Computed values

a 4-layer stack of MoSi2N4 in AbBcBbA BcCaCcB CaAbAaC BcCaCcB stacking (sites lettered from the bottom, anions in capitals) was studied in optB86b-vdW (remark: not checked against measurements), where its E_v vs. top-surface vacuum level equals -5.390 eV and its conduction band edge with respect to the vacuum level above the slab equals -3.929 eV.
Within HSE06 on r²SCAN+rVV10 geometries, a bilayer of WSiGeN4 (N-Si-N-W-N-Ge-N from the bottom) on WSiGeN4 (N-Ge-N-W-N-Si-N from the bottom) in AbBcBbA CbBaBbC stacking (sites lettered from the bottom, anions in capitals) (remark: not checked against measurements) is found to have a Γ-point valence band edge referenced to the upper vacuum level of -5.820 eV, a VBM weight on layer 1 from the bottom of 50 %, a VBM weight on layer 2 from the bottom of 50 %, a conduction band minimum at K relative to the top vacuum level of -3.632 eV, a layer 1 contribution to the CBM (layers counted from the bottom) of 50 % and a layer 2 contribution to the CBM (layers counted from the bottom) of 50 %.
Within r²SCAN+rVV10, a van der Waals heterostructure of monolayer SnS₂ on polar monolayer Al₂Se₃ (α-In₂Se₃ structure) (1×1 on 1×1 cells, the polar layer strained to fit, the polar layer's dipole towards SnS2, which lies on its fourfold side) (remark: not checked against measurements; rough, as the gap is nearly or fully closed) is found to have a valence band edge position E_V relative to E_vac above the slab (at 0.17 of the path from Γ to M) of -5.185 eV, a VBM weight on layer 1 from the bottom of 100 %, a VBM weight on layer 2 from the bottom of 0.00 %, a conduction band edge at M with respect to the vacuum level above the slab of -5.181 eV, a layer 1 contribution to the CBM (layers counted from the bottom) of 2 % and a layer 2 contribution to the CBM (layers counted from the bottom) of 98 %.
Within optB86b-vdW, a 6-layer WSe₂ film with stacking AbA BcB AbA CaC BcB CaC, lettered from the bottom (sites lettered from the bottom, anions in capitals) (remark: not checked against measurements) is found to have an E_v vs. top-surface vacuum level of -4.989 eV and a conduction band edge with respect to the vacuum level above the slab of -3.967 eV.